First-principles data

orthorhombic W<sub>2</sub>MoGe<sub>3</sub>Si<sub>3</sub> (Fmm2), Zn replacing Si (Zn<sub>Si</sub>) (next to 1 Ge, 4 Mo, 4 Si and 1 W), 1 in 12 by r2SCAN+SOC (remark: doubtful: it includes the strain energy of another functional's geometry) → energy of substitution 0.98 eV
orthorhombic Au<sub>3</sub>Sb<sub>2</sub>(010) (Ibam), 5.7 Å film by HSE06 → calculated VBM–CBM gap 0.00 eV